First-principles data

At the GGA-PBEsol level, PtPd3CoAl5 (Pmm2) shows a DOS within ~0.2 eV of EF of 0.386 states/eV per atom, a near-EF spin polarization of -0.31 % and a largest local magnetic moment (spin contribution) of 0.470 μ_B. At the HSE level, GaAlPd5Cd (I4mm) shows a DOS within ~0.2 eV of EF of 0.280 states/eV per atom. According to GGA-PBEsol, CaNiO2 (P4/mmm) has a DOS within ~0.2 eV of EF of 0.594 states/eV per atom, an avg. Fermi velocity vF of 2.481 10⁵ m/s, a near-EF spin polarization of -53.26 % and a largest local magnetic moment (spin contribution) of 0.367 μ_B. According to LDA, PtRuW2 (Pmmm) has a DOS within ~0.2 eV of EF of 0.568 states/eV per atom and an avg. Fermi velocity vF of 5.242 10⁵ m/s. According to LDA, PdO2F5 (P1) has a DOS within ~0.2 eV of EF of 0.601 states/eV per atom. At the GGA-PBEsol level, CrRh5 (P4/mmm) (-1.2% uniaxial strain along [100]) shows a DOS within ~0.2 eV of EF of 1.123 states/eV per atom, an energy relative to the unstrained structure of 2.911 meV atom⁻¹ and an applied uniaxial stress (σ > 0 for tension) of -5.916 GPa. At the revTPSS level, Ga2In6N (Fm-3m) (remark: doubtful) shows a DOS within ~0.2 eV of EF of 0.298 states/eV per atom. At the GGA-PBEsol level, SrAs (C2/m) (remark: doubtful: the average over energy may be far from the value at the Fermi level itself, and can even change the other way) shows a DOS within ~0.2 eV of EF of 0.603 states/eV per atom. At the LDA level, TiPd2Au4 (C2/m) shows a DOS within ~0.2 eV of EF of 0.515 states/eV per atom. At the GGA-PBEsol level, Pd2B (Pnnm) (at 4 gigapascals) shows a DOS within ~0.2 eV of EF of 0.267 states/eV per atom. At the LDA level, Sn2TaS3Se3 (P3m1) shows a DOS within ~0.2 eV of EF of 0.278 states/eV per atom. According to GGA-PBEsol, delafossite CoPdO2 (R-3m) (shear strain of +3.6% between the [1-100] and [0001] directions) has a DOS within ~0.2 eV of EF of 0.172 states/eV per atom, an avg. Fermi velocity vF of 4.983 10⁵ m/s, an energy relative to the unstrained structure of 2.500 meV atom⁻¹ and a shear stress of 2.187 GPa.